First-principles data

formula, symmetry, case, theory, calculated smallest direct gap [eV]
ordered GaP0.4As0.4Sb0.2, Cm, under biaxial strain of -4.5% in the (001) plane, HSE06@PBE, 1.157
LaBi2AlO6, Pmn21, -, DFT (PBEsol), 2.162